Computed values

Task: estimate the harmonic transition-state theory on optB88-vdW//rev-vdW-DF2 result for the elementary step N(CH$_{3}$)$_{2}$* + NH$_{3}$* → HN(CH$_{3}$)$_{2}$* + NH$_{2}$* on Hf/N-terminated HfN(100) (remark: the same calculation in rev-vdW-DF2 missed its lab check on barriers; the program warned about an electronic state; a lower minimum lies just before the saddle).
Answer: log10 of the forward rate constant in site⁻¹ s⁻¹ at 200 °C and unit coverages 10.1, log10 of the forward rate constant in site⁻¹ s⁻¹ at 300 °C and unit coverages 10.2 and log10 of the forward rate constant in site⁻¹ s⁻¹ at 400 °C and unit coverages 10.3

Task: estimate the DD-r²SCAN result for a molybdenum vacancy in molybdenite (MoS$_{2}$) [P6$_{3}$/mmc, hexagonal] (net spin 0 μB at charge 0 and 1 μB at charge -1) (remark: the spin is unsure; may be a broken-symmetry spin state; such values missed their lab check).
Answer: lattice relaxation energy in charge state 0, starting from the relaxed structure of charge state -1 0.02 eV, Huang–Rhys factor in charge state 0, starting from the geometry of charge state -1 0.72, 1D effective phonon energy ħΩ, charge 0, 0/-1 CCD 26 meV, lattice relaxation energy in charge state -1, starting from the relaxed structure of charge state 0 0.02 eV, Huang–Rhys factor in charge state -1, starting from the geometry of charge state 0 0.75 and 1D effective phonon energy ħΩ, charge -1, 0/-1 CCD 27 meV

Task: estimate the ωB97M-V/SMD//B3LYP-D4 result for the aqueous cleavage of the Y-O bond of YCl2(H2O)-OY(OH)2(H2O) (a cluster model of Y2O3) by F⁻ (3 further explicit waters, etchant at 1 mol/L, a path on which the metal first binds the new group) (remark: this method missed its lab check; the metal has fewer neighbors than in many solids, so may react far more easily than its film; the metal may hold too few waters; ωB97M-V's barriers on metals are below measured ones; forms with a further bridge, which can be much lower, were left out).
Answer: ΔG‡ at 25 °C (maximum rise in G from the reactants or any prior minimum) 53.3 kJ/mol and log10 of the Eyring rate constant per bond (s⁻¹) at 25 °C and 1 M etchant 3.5

Q: What does HSE06 give for amorphous indium gallium oxide (In:Ga = 1:1 in atomic ratio) with interstitial hydrogen (mean over sites) (remark: a learned potential made the glass; probably too shallow; leaves out levels buried in the valence band, so may be too shallow)?
A: The occupied Kohn-Sham level of H relative to the CBM, charge state -1 is -2.17 eV.

Task: estimate the DD-RSH-CAM result for the ruthenium interstitial in alpha-GeSe [Pnma, orthorhombic] (remark: a lower state may be missing; less sure for a partly filled d or f shell; a charge may not be stable; this method missed its lab check).
Answer: transition level ε(2+/1+) measured from the VBM 0.60 eV, transition level ε(2+/1+) measured down from the CBM 0.69 eV, transition level ε(1+/0) measured from the VBM 0.62 eV, transition level ε(1+/0) measured down from the CBM 0.68 eV, transition level ε(0/1-) measured from the VBM 0.80 eV and transition level ε(0/1-) measured down from the CBM 0.49 eV

Q: What does r2SCAN give for an In atom (bonded to 6 O; 3.91 Å from the defect) at an O vacancy (charge 0; the missing O was bonded to 1 In, 1 Ga and 2 Zn; nearest metals Ga at 1.5 Å, In at 1.9 Å, Zn at 2.4 Å, Zn at 2.5 Å and Zn at 3.6 Å) in InGaZnO$_{4}$ (amorphous, low density, 5.24 g/cm³) (remark: such values missed their lab check, which had only other elements; a learned potential made the glass)?
A: The QCC C_Q for In-115 is -260 MHz and the EFG tensor asymmetry is 0.78.

Task: estimate the B2GP-PLYP-D3(BJ)//ωB97X-D3(BJ) result for the gas-phase dissociative electron attachment e⁻ + AlCpH2 → AlH2⁻ + Cp (remark: not checked against measurements).
Answer: minimum energy thermochemically required for the reaction at 0 K 2.45 eV

Q: What does PBE0-D3(BJ) give for the gas-phase reaction Ir(hfac)(cod) + H2 → IrH(cod) + Hhfac (cod: 1,5-cyclooctadiene, hfac: hexafluoroacetylacetonato)?
A: The imaginary frequency of the transition state (absolute value) is 941 cm⁻¹, the breaking H-H bond length in the transition state is 1.042 angstrom, the d(Ir-O) of the breaking bond in the transition state is 3.076 angstrom, the O-H distance of the forming bond at the TS is 1.264 angstrom and the Ir-H distance of the forming bond at the TS is 1.676 angstrom.